According to HSE06, PbLaFe2O6 (R32, No. 155) has a net magnetic moment μ of 0.90 μB/atom.